DFT results

InGaZnO4 (amorphous, quench rate = 270 K/ps), O atom (neighbours Ga at 1.90 Å (which has 5 O), Ga at 2.04 Å (5 O), In at 2.12 Å (6 O), In at 2.30 Å (6 O)), defect-free, quenched sample 7, 1 eV broadening, energy scale calibrated to ZnO's measured peak by r2SCAN with a full core hole (remark: not checked against measurements; a learned potential made the glass) → peak cross-section of the O K-edge absorption (1st of 2 peaks) 1.12 Mb, peak cross-section of the O K-edge absorption (2nd of 2 peaks) 0.79 Mb
amorphous mixed oxide of indium, gallium and zinc in the atomic proportions 2:1:3, O atom (neighbours In at 2.08 Å (which has 5 O), In at 2.09 Å (4 O), In at 2.18 Å (6 O); 2.61 Å from the defect) at an O vacancy (charge 0; the missing O was bonded to 3 In and 1 Zn; nearest metals In at 1.7 Å, Zn at 1.9 Å, In at 2.5 Å, In at 2.6 Å and In at 3.2 Å), 1 eV broadening, energy scale calibrated to ZnO's measured peak by r2SCAN with a full core hole (remark: not checked against measurements; a learned potential made the glass; includes a lasting rearrangement of the glass) → peak cross-section of the O K-edge absorption (1st of 3 peaks) 0.80 Mb, peak cross-section of the O K-edge absorption (2nd of 3 peaks) 0.63 Mb, peak cross-section of the O K-edge absorption (3rd of 3 peaks) 0.62 Mb
amorphous In-Ga oxide (In:Ga = 2:1), O atom (of a hydroxyl; neighbours In at 2.03 Å (which has 4 O), In at 2.17 Å (6 O); H at 0.969 Å; 0.97 Å from the defect) at interstitial H (charge +1; as a hydroxyl; nearest metals In at 2.4 Å, In at 2.4 Å, In at 3.0 Å, Ga at 3.1 Å and Ga at 3.1 Å), 1 eV broadening, energy scale calibrated to ZnO's measured peak by r2SCAN with a full core hole (remark: not checked against measurements; a learned potential made the glass) → peak cross-section of the O K-edge absorption (1st of 3 peaks) 1.56 Mb, peak cross-section of the O K-edge absorption (2nd of 3 peaks) 0.89 Mb, peak cross-section of the O K-edge absorption (3rd of 3 peaks) 0.56 Mb
Ga-Zn-O in the amorphous phase (Ga:Zn at. ratio 1:1), O atom (neighbours Ga at 1.83 Å (which has 4 O), Zn at 1.92 Å (4 O), Zn at 2.00 Å (3 O); 3.23 Å from the defect) at an O vacancy (charge 0; the missing O was bonded to 4 Zn; nearest metals Zn at 1.8 Å, Zn at 1.8 Å, Zn at 1.9 Å, Zn at 3.0 Å and Ga at 3.3 Å), 1 eV broadening, energy scale calibrated to ZnO's measured peak by r2SCAN with half a core hole (remark: not checked against measurements; a learned potential made the glass) → peak cross-section of the O K-edge absorption (1st of 3 peaks) 0.93 Mb, peak cross-section of the O K-edge absorption (2nd of 3 peaks) 0.83 Mb, peak cross-section of the O K-edge absorption (3rd of 3 peaks) 0.61 Mb